Q: What does HSE06 give for a Re_Cd center in hexagonal cadmium selenide?
A: The Re–Se nearest-neighbour bond length for charge +3 is 2.34 Å, the off-center displacement of Re (charge state +3) is 0.02 Å, the Re–Se nearest-neighbour bond length for charge +2 is 2.38 Å, the off-center displacement of Re (charge state +2) is 0.02 Å, the Re–Se nearest-neighbour bond length for charge 0 is 2.58 Å and the off-center displacement of Re (charge state 0) is 0.03 Å.